DFT results

Task: estimate the LAK on r²SCAN geometries result for a Zn atom (neighbours O at 1.91, 1.93, 2.00 and 2.02 Å; nearest metal Ga at 2.75 Å; 4.55 Å from the defect) at an O vacancy (charge +1; the missing O was bonded to 2 In and 1 Ga; nearest metals Ga at 1.8 Å, In at 2.1 Å, Zn at 3.3 Å, In at 3.5 Å and In at 3.7 Å) in low-density amorphous InGaZnO4 (4.75 g/cm³) (remark: a learned potential made the glass; this form is never the stable one in HSE06).
Answer: s-projected atomic spin population (PAW sphere) 0.004 electrons, p-electron spin moment of the atom within its PAW sphere 0.004 electrons and local d spin magnetization in the PAW sphere 0.004 electrons